## Au₂HfSc in #225
DFT (r2SCAN) results
total magnetic moment per atom: 0.00 Bohr magnetons per atom

## CsTa2O5F in I-4m2
DFT (r2SCAN) results
cell volume per atom: 16.2 Å³/atom

## Al₂Ba₆Te₃O₁₈ in #71
DFT (r2SCAN) results
incompressibility: 126 GPa

## NdOI in #129
r²SCAN+rVV10 results
heat of formation: -2.99 eV atom⁻¹

## Ga₁₆Co₇Sc in #139, dilute-limit Sc incorporation
DFT (r2SCAN) results
remark: with the Sc on Ga
solution energy E_sol of the solute: -0.32 eV
dopant solution energy at the solubility limit: 1.42 eV
volume change per dopant atom: -0.5 Å3

## Mo2SiO4 in Fddd
r²SCAN+U results
mass density: 5.47 g/cm^3
energy above the convex hull of competing phases: 201 meV per atom

## LiBeAl3Si33C36 in Cm
r²SCANh results
cell volume per atom: 10.2 Å³/atom

## AlZn₂AgSe₄ in #121
DFT (r2SCAN) results
heat of formation: -0.79 eV atom⁻¹

## SnAl₂MgNa₄O₈ in #5
DFT (r2SCAN) results
mass density: 4.19 g/cm^3
cohesive energy per atom: 4.91 eV atom⁻¹

## ScS₂H in #160, (011̄8) facet
DFT (r2SCAN) results
surface energy: 0.38 J/m^2

## Mn3Rh2AuHg2 in Pmm2
DFT (r2SCAN) results
mass density: 11.83 g/cm^3
energy above the convex hull of competing phases: 73 meV per atom
cohesive energy per atom: 3.37 eV atom⁻¹
N(E_F): 0.53 per eV per atom

## W₂CsO₆ in #65
DFT (r2SCAN) results
mass density: 7.23 g/cm^3
energy above the convex hull of competing phases: 57 meV per atom
cohesive energy per atom: 6.06 eV atom⁻¹
N(E_F): 0.13 per eV per atom

## AlZn₇Cu₁₆LaGe₇S₃₂ in #8
B3LYP results
calculated band gap E_g: 1.63 eV

## Zn3Ga4Al3Ge3N13 in P21
DFT (r2SCAN) results
incompressibility: 195 GPa

## BiLu₃Rb₄O₈ in #194
r²SCAN+rVV10 results
cell volume per atom: 16.6 Å³/atom

## Cu3Cd2Al3Te6Se2 in P2
DFT (r2SCAN) results
heat of formation: -0.51 eV atom⁻¹

## HfMgDyK₃O₆ in #182, (0001) facet
DFT (r2SCAN) results
remark: 4f levels left out
VBM depth below vacuum (semi-local functional): 1.26 eV
electron affinity (semilocal DFT): -3.52 eV

## GaPtCoTi in #216
a learned potential, on a structure that the potential relaxed and DFT didn't results
volume of the MLFF-optimized structure without DFT optimization: 13.83 Å³/atom
MLIP formation energy (MLIP-relaxed structure, no DFT relaxation): -0.659 eV atom⁻¹
MLIP energy above competing phases (MLIP-relaxed structure, no DFT relaxation): 39 meV per atom

## Sr7Sn10As12 in P2/m
r²SCAN+rVV10 results
incompressibility: 47 GPa

## Zn₁₁I₂O₁₈ in #147
DFT (r2SCAN) results
incompressibility: 135 GPa

## WTi₁₁Hf₄O₃₂ in #1, no spin
hybrid DFT (HSE06) results
cell volume per atom: 10.8 Å³/atom

## ThCo₂La₂CaO₈ in #123, (102) facet
DFT (r2SCAN) results
surface energy: 0.96 J/m^2

## Y4Bi4AuRhSn6O28 in P1
the study of doping limits (r²SCAN, against HSE06's band edges) results
lowest Fermi level attainable by p-type doping, referenced to the VBM: 1.15 eV

## Ni₈OSe₁₅ in #8
DFT (r2SCAN) results
heat of formation: -0.31 eV atom⁻¹